We ran r²SCAN on Sc<sub>2</sub>Ru<sub>4</sub>Al<sub>3</sub> in P-3m1 and found that its formation enthalpy is -0.64 eV/atom.